Computed values

At the rev-vdW-DF2 level, CH3NCH2 adsorbed on Pt(111) shows an adsorption-induced change in zero-point energy of 0.07 eV, a net adsorbate charge (Bader partitioning of the electron density) of -0.10 e, an adsorption-induced work function change at a coverage of one adsorbate per 1.29 nm² of -0.76 eV and a highest-frequency harmonic mode of the adsorbate of 3000 cm⁻¹. According to r²SCAN molecular dynamics, one impact of a neutral 50 eV Ar atom on tetragonal α-cristobalite SiO2(101) with 4.9 singly hydroxylated Si per nm² (along the normal, straight-in line passing 0.60 Å from H (z = +0.1 Å) and 1.31 Å from O (z = −0.3 Å), z from the top, slab at 0 K, when the projectile feels its largest force) (remark: the total energy wasn't well conserved; one trajectory, not a mean) has a projectile kinetic energy of 5.38 eV. According to transition-state theory on PBEsol with r²SCAN+rVV10's prefactor, a single Al adatom on Al(111) with a 3:1 Al:Zr mixed surface layer (remark: not checked against measurements; the added element's arrangement is assumed; only a scale, as the barrier is under 3 kT) has an adatom hop rate per path along the easy diffusion direction at 400 °C of 3.7e+11 s⁻¹. According to HSE06, interstitial hydrogen near the interface of a HfO2/SiO2 stack on Si0.75Ge0.25(001) strained to the Si lattice (0.6 Å into the amorphous SiO2 from interface 4, the lower (001) face of Si0.75Ge0.25 against SiO2, bonded to 2 Si at charge +1, bonded to 1 Si at charge -1, Fermi level at the VBM of Si0.75Ge0.25, against H2 molecules) (remark: one site in one model; not checked against measurements) has a formation energy, charge state -1 of 1.62 eV. At the optB88-vdW//rev-vdW-DF2 level, decomposition of surface-bound Ti(C6H6) to Ti* and C6H6* on Si/Ti-terminated Ti5Si3 (0001) (remark: the same calculation in rev-vdW-DF2 missed its lab check; the program warned about an electronic state) shows a forward activation barrier from the adsorbed reactant of 0.94 eV. At the r²SCAN+rVV10 level, the reaction Si-H* + GaMe3 → Si-Me* + GaHMe2 (ligand's swap with surface hydrogen) on 2×1-reconstructed Si(100) surface with each dimer atom capped by a single hydrogen atom (lateral cell size 1.18 nm²) shows an equilibrium length of the product's newly created Si-C bond of 1.90 Å. At the PBEsol on r²SCAN+rVV10 geometries level, a (001)-oriented polar orthorhombic Hf0.5Zr0.5O2 film (space group Pca2_1) between two short-circuited RuAl(110) electrodes (d = 8 cation planes, ordered, CsCl-type RuAl strained to the film, ideal abrupt interfaces, one domain, P counted from cubic fluorite, top-interface coverage of 1/2 added N per outermost cation, polarized away from the top interface) (remark: not checked against measurements) shows an electron barrier shift ΔΦe at the upper interface (nonstoichiometric minus stoichiometric) of 0.13 eV. At the r²SCAN-D4//ωB97X-D3(BJ) level, the gas-phase dissociative ionization e⁻ + RhCp(CO)(NCMe) → RhCp(NCMe)⁺ (rearranged) + CO + 2 e⁻ (NCMe: acetonitrile) (remark: not checked against measurements) shows a minimum energy thermochemically required for the reaction at 0 K of 8.11 eV. According to r²SCAN on r²SCAN+rVV10 geometries, a Ta atom (bonded to 5 Cl, and to 2 N of the surface) of intact adsorbed TaCl5 on bare GaN(10-10) (coverage 1.01 per nm²) (remark: partly dissociated, with a bond stretched by over 18%) has a ground-state q_Bader(Ta) of 2.48 e. According to HSE06 + one-dimensional multiphonon theory, Li on Ga's site next to a vacancy of O in β-Ga2O3 (space group C2/m) (on the O site with 3 Ga neighbours at a mean 1.91 Å and the Ga site with 6 O neighbours at a mean 2.00 Å, net spin 1 μB at charge -1 and 0 μB at charge -2, in a metastable form at charge -2) (remark: one charge is never the lowest (negative U); the host also self-traps holes; from an extrapolated curve; other routes probably dominate; such values missed their lab check badly, and real capture can be far faster) has a σp(T = 300 K) for direct multiphonon capture of a hole at a defect of charge -2 of 1.1e-19 cm², a σp(T = 150 K) for direct multiphonon capture of a hole at a defect of charge -2 of 1.5e-20 cm², a σp(T = 450 K) for direct multiphonon capture of a hole at a defect of charge -2 of 8.2e-19 cm², a hole trapping coefficient at 300 K via direct multiphonon emission, trap charge state -2 prior to capture of 6.6e-13 cm³/s and an apparent activation energy Eσ for hole capture at charge -2, from the cross-section near 300 K of 0.11 eV. At the r²SCAN+rVV10 level, the band of the O-H stretch of weakly hydrogen-bonded OH bonded to two Al (the lower in wavenumber of 2 such; one mode per cell) at the reacting site before the step O-SiMe3* + ZnEt2 → O-ZnEt* + SiMe3Et (earlier: SiMe3(NMe2) binds at O-H and loses NMe2 as HNMe2) on hydroxylated α-Al2O3(0001), with 15.3 bridging OH per nm² (1.4 nm² cell) (remark: such values missed their lab check in r2SCAN+rVV10) shows a harmonic wavenumber of 3853 cm⁻¹ and a harmonic frequency with H replaced by D of 2804 cm⁻¹. At the r²SCAN-D4//ωB97X-D3(BJ) level, the TiI4·CH3C(O)OH adduct preceding gas-phase protolysis to Ti(CH3C(O)O)I3 and HI (2S+1 = 1) (remark: not checked against measurements) shows a relative enthalpy ΔH at 298 K (isolated reactants taken as zero) of -41.4 kJ/mol. According to HSE06 ΔSCF, an N atom (bonded to 1 H at 1.01 Å, 1 Al at 1.90 Å and 2 Ga at 1.95 Å; bonded to the added H; 1.5 Å into the Al0.25Ga0.75N from the interface at the metal face (0001) of Al0.25Ga0.75N) at interstitial H (charge +1; 1.4 Å into the Al0.25Ga0.75N from the interface at the metal face (0001) of Al0.25Ga0.75N) in a stack of Si3N4/Al0.25Ga0.75N structure with polar interfaces (remark: atoms' shifts narrowly missed their lab check; one small model of the interface) has a N 1s core-level shift relative to the mean binding energy inside defect-free Al0.25Ga0.75N of 1.20 eV. At the LAK on r²SCAN geometries level, a Ga atom (bonded to 5 O at 1.90 to 1.93 Å) in amorphous Ga-Zn mixed oxide with a molar Ga-to-Zn ratio of 5:1 (non-defective cell, melt-quench realization 5) (remark: such values missed their lab check; a learned potential made the glass) shows a ⁷¹Ga NMR quadrupolar coupling parameter C_Q of -14.8 MHz. According to r²SCAN, B on Al's site next to Si on Al's site in wurtzite AlN (space group P63mc) (charge 0, C1 symmetry) has a mean B–N distance (defect B to 3 N neighbours) of 1.602 Å, a defect bond length d_Si-N (shortest) of 1.690 Å and a net μ_spin of 1 Bohr magnetons. According to r²SCAN+rVV10, a bilayer of MoSSe (S-Mo-Se from the bottom) on MoSSe (Se-Mo-S from the bottom) sliding from AbA BcB to AbA CaC stacking (out-of-plane pressure of 8 GPa, stacking labeled bottom to top, anions in uppercase) (remark: not checked against measurements) has an EDW (shear wall, FK model) of 1.742 eV/nm, a tensile domain-wall energy per unit length in the FK model of 2.822 eV/nm and a Frenkel–Kontorova width of a tensile-type domain wall of 3.37 nm. At the r²SCAN level, an O atom (bonded to 1 In and 3 Zn; 2.88 Å from the defect) at interstitial H (charge -1; as a hydroxyl; nearest metals Zn at 2.5 Å, Zn at 2.6 Å, Zn at 2.6 Å, Ga at 2.7 Å and In at 2.7 Å) in amorphous multicomponent oxide with In, Ga and Zn cations in a mole ratio of 2:1:3 (remark: such values missed their lab check; a learned potential made the glass; it may ionize in a larger cell; metals trap two of the electrons, and in HSE06 such forms are almost never as stable as charge +1) shows a ¹⁷O quadrupole coupling C_Q (eQV_zz/h) of -1.96 MHz and a quadrupolar asymmetry parameter ηQ of 0.32. At the r²SCAN level, defect complex of C_O and H near the interface of amorphous SiO2 on amorphous InGaZnO4 (within non-crystalline InGaZnO4, 2.5 Å from interface no. 2) (remark: one site in one model; the glass itself may hold the carrier; the passivant doesn't stay bonded at the defect; includes a wider rearrangement of the stack; an unsure charge correction; its depth differs with its charge; the same calculation in HSE06 missed its lab check) shows a (+7/+5) charge transition level above the VBM of amorphous InGaZnO4 of 1.41 eV. According to ωB97M-V/C-PCM//B3LYP-D4, the breaking of the Hf-O bond in a cluster model of HfO2, Hf(OH)3-OHf(OH)3, on reaction with H3PO4 in the aqueous phase (explicit solvation by 4 further H2O, 1 mol dm⁻³ etchant, mechanism in which the metal first coordinates the new ligand) (remark: this method missed its lab check; in ωB97M-V/SMD it lies below a neighboring minimum, so is no barrier from that side; includes the metal's uptake of water; the metal may hold too few waters; forms with a further bridge, which can be much lower, were left out) has a relative Gibbs energy of TS2 (hydrogen transfer, 25 °C, separated reactants as zero) of -167.5 kJ/mol. According to r²SCAN-D4/SMD//B3LYP-D4, aqueous acid attack by H3O⁺ on cluster-modeled TiO2 (Ti(OH)F2-OTi(OH)3) with hydrolytic Ti-O bond rupture (3 extra explicit H2O, [etchant] = 1 M, hydrolysis pathway) (remark: this method missed its lab check; the metal has fewer neighbors than in many solids, so may react far more easily than its film; the metal may hold too few waters; ωB97M-V's barriers on metals are below measured ones; forms with a further bridge, which can be much lower, were left out) has an activation free energy at 25 °C (largest rise from the reactants or any earlier minimum) of 48.0 kJ/mol and a lg(k/s⁻¹) per bond from Eyring theory at 25 °C and c(etchant) = 1 mol/L of 4.4. At the HSE06 on r²SCAN geometries level, an O atom (of a hydroxyl; neighbours Zn at 2.05 Å (which has 5 O), In at 2.20 Å (6 O); H at 0.969 Å; 0.97 Å from the defect) at interstitial H (charge +1; as a hydroxyl; nearest metals Zn at 2.4 Å, In at 2.6 Å, In at 2.8 Å, In at 2.8 Å and In at 3.4 Å) in amorphous In-Zn mixed oxide with a molar In-to-Zn ratio of 2:1 (remark: such values missed their lab check; a learned potential made the glass; includes a lasting rearrangement of the glass) shows a ¹⁷O quadrupole coupling C_Q (eQV_zz/h) of -6.75 MHz and a quadrupolar asymmetry parameter ηQ of 0.69. According to r²SCAN + dilute-defect thermodynamics, tetragonal MoSi2 (space group I4/mmm, no. 139) (0.2 atomic percent excess molybdenum) (remark: this method missed its lab check on diffusion in compounds; a lower path may exist; uses lower magnetic states in which it wasn't relaxed; may not be converged with the cell's size) has an effective Ea of diffusion by the Mo vacancy mechanism at 300 °C, basal plane, sum of formation and migration energies of 11.10 eV and an in-plane (⟂ c) effective diffusion activation energy at 300 °C, divacancy mechanism, including formation and migration terms of 9.53 eV. At the HSE06 level, the S_O-Y_Hf associate in monoclinic HfO2 (charge 0, spin 1/2, on the O site with 3 Hf at a mean 2.08 Å, about C1 symmetry, nucleus: S with 2 O at 2.35 to 2.56 Å, 3 Hf at 2.44 to 2.76 Å and 1 Y at 2.90 Å, part of the defect and with the most spin) (remark: this charge is never the stable one; the isotropic part lacks core polarization) shows a smallest-magnitude principal value of the ³³S hyperfine tensor of -29.7 MHz, a ³³S HFC tensor principal component (intermediate in magnitude) of -30.2 MHz and a ³³S HFC tensor principal component (largest in magnitude) of 150 MHz. According to HSE06, the point defect Au_Pb in tetragonal perovskite PbTiO3 (μi = μi(pure element) for every species) (remark: not checked against measurements) has a formation energy for EF in the middle of the band gap of 3.58 eV, a defect charge state q (EF at midgap) of -1 e, an E_form at the VBM (q = +1) of 2.51 eV and an E_form at the VBM (q = -1) of 5.13 eV. At the rev-vdW-DF2 level, Al(CH3)3Cl(ads) on Ni2Al3(10-11) with Al termination (remark: this method missed its lab check; some starts fell apart, so it may be short-lived) shows a ΔE_form (ref. Al(s), CH4(g), HCl(g), H2(g)) of -0.91 eV. At the RPBE on r²SCAN geometries level, Pt migration by the vacancy mechanism in TiSi2 (space group Cmcm) (on Si's site, paired with a vacancy of Si, axes a < c < b) (remark: not checked against measurements; activation energies built on it missed their lab check) shows a migration energy in the (010) plane of 1.27 eV, an upper bound on the migration barrier for three-dimensional diffusion of 2.40 eV and a maximum saddle-point energy of the dopant-moving jumps, with the lowest dopant–vacancy pair as zero of 1.27 eV. At the CCSD(T)//ωB97X-D3(BJ) level, the gas-phase dissociation BMe2(OSiMe3) → BMe2 + OSiMe3 (remark: not checked against measurements) shows a bond strength (BDE, 0 K) of 6.51 eV. At the LAK on r²SCAN geometries level, an O atom (bonded to 3 In; 2.80 Å from the defect) at interstitial H (charge -1; as H on metal; nearest metals In at 1.8 Å, In at 1.9 Å, Ga at 2.8 Å, In at 3.1 Å and In at 3.4 Å) in amorphous In-Ga mixed oxide with a molar In-to-Ga ratio of 3:1 (remark: such values missed their lab check; a learned potential made the glass; usually not the lowest form at this charge) shows a ¹⁷O quadrupole coupling C_Q (eQV_zz/h) of 5.97 MHz. At the r²SCAN with a full core hole level, an O atom (neighbours Ga at 1.82 Å (which has 4 O), In at 2.05 Å (5 O), In at 2.15 Å (6 O); 1.91 Å from the defect) at an O vacancy (charge +2; the missing O was bonded to 2 In, 1 Ga and 1 Zn; nearest metals In at 2.3 Å, In at 2.6 Å, Zn at 2.7 Å, Ga at 2.7 Å and In at 3.4 Å) in amorphous multicomponent oxide with In, Ga and Zn cations in a mole ratio of 2:3:1 (spectral broadening 1 eV, measured ZnO peak used as the energy calibration standard) (remark: not checked against measurements; a learned potential made the glass) shows an absolute height of the 1st of 5 peaks in the oxygen K-edge absorption spectrum of 0.98 Mb, an O K-edge XAS peak cross-section (peak 2 of 5) of 0.96 Mb, an oxygen K-edge X-ray absorption cross section at peak 3 of 5 of 0.58 Mb, a photoabsorption cross-section σ at O K-edge peak 4 of 5 of 0.57 Mb and a photoabsorption cross-section σ at O K-edge peak 5 of 5 of 0.45 Mb. At the rev-vdW-DF2 level, CH4 adsorbed on Al/Sc-terminated Al3Sc(111) precovered with 8.6 CH3 per nm² (1.16 nm² cell) shows a net adsorbate charge (Bader partitioning of the electron density) of -0.02 e, a ΔΦ_ads of -0.04 eV and a highest-frequency harmonic mode of the adsorbate of 3054 cm⁻¹. According to rev-vdW-DF2, the reaction Cu(iPr-amd)* → Cu(CH3CH(CH3)NC(CH2)NCH(CH3)CH3)* + H* on Al/Cu-terminated η2-CuAl(001) (axes b < c < a) (iPr-amd: N,N'-diisopropylacetamidinate) (remark: this method missed its lab check) has a forward activation barrier from the adsorbed reactant of 1.22 eV and an Ea,app (from the gas-phase reactant) of -3.07 eV. According to r²SCAN on HSE06 geometries, Al on Hf's site next to N on O's site in HfZrO4 (space group Pc) (polar orthorhombic phase, Hf and Zr in alternate (001) planes, charge +1, spin 1/2, on the O site with 2 Hf and 1 Zr at a mean 2.11 Å, about C1 symmetry, nucleus: N with 1 O at 1.40 Å, 1 Al at 1.93 Å and 1 Zr at 2.36 Å, part of the defect and with the most spin) (remark: in a test radical the isotropic part was over 25% off the all-electron value) has an isotropic hyperfine parameter A_iso of ¹⁴N of 58.9 MHz and a dipolar hyperfine coupling T of ¹⁴N (A∥ = A_iso + 2T) of 42.4 MHz.